DFT results

The O 1s core level of BaZrO3 in I4/mcm was studied in HSE, where its binding energy relative to the valence band maximum equals 526.16 eV. The Zn 2p3/2 core level of beta-Zn2V2O7 in C2/m was studied in HSE, where its binding energy relative to the valence band maximum equals 1016.14 eV. Within HSE, the XPS Zn 2p3/2 signal of magnesium zinc oxide (MgZn₃O₄) in Pmn2₁, no. 31 is found to have a binding energy relative to the valence band maximum of 1016.30 eV. The XPS V 2p3/2 signal of strontium vanadium oxide (SrV₄O₉) in P4/n, no. 85 was studied in r2SCAN+U, where its binding energy relative to the valence band maximum equals 516.87 eV. Within HSE, the XPS Ba 3d5/2 signal of hexagonal perovskite NiBaO₃ is found to have a binding energy relative to the valence band maximum of 772.99 eV. Within HSE, the P 2p3/2 core level of Sr5(PO4)3F in P63/m is found to have a binding energy relative to the valence band maximum of 129.67 eV. Within r²SCAN, the XPS Ta 4f signal of copper tantalum oxide (Cu₃Ta₇O₁₉) in P6₃/m, no. 176 (reference: tantalum, in space group 229) is found to have a binding energy relative to the valence band maximum of 25.33 eV, a XPS chemical shift of 3.73 eV, an initial-state term of the binding energy shift ΔE_B of 2.29 eV and a final-state contribution to the CLS of 1.44 eV. Within r²SCAN, the XPS Sc 2p signal of zircon-type VScO₄ in I4₁/amd, no. 141 (reference: scandium, in space group 194) is found to have a binding energy relative to the valence band maximum of 399.19 eV, a XPS chemical shift of 0.89 eV, an initial-state term of the binding energy shift ΔE_B of -1.57 eV and a final-state contribution to the CLS of 2.46 eV.